DFT results

r2SCAN run on Ba2AlBiO6 (Fm-3m) finished: volume = 13.4 Å^3/atom
r2SCAN run on AgGe2SnTe4 (P2/m), +1.5% uniaxial strain along [010] finished: volume = 27.3 Å^3/atom
PBEsol run on Zr2Mo3Ni (R-3m) finished: volume = 16.7 Å^3/atom
PBEsol run on GaIn2N5Sc2 (R-3m) finished: volume = 11.3 Å^3/atom
r2SCAN run on orthorhombic perovskite yttrium scandate, +1.5% uniaxial strain along [100] finished: volume = 12.4 Å^3/atom
PBEsol run on zinc thiogallate (Fd-3m) finished: volume = 18.3 Å^3/atom
rMS-RPBEl run on AlMo5W4 (P4/mmm) finished: volume = 15.6 Å^3/atom
r2SCAN+D3(BJ) run on alpha-nitrogen (N) (remark: doubtful: two programs disagree under rev-vdW-DF2) finished: volume = 19.7 Å^3/atom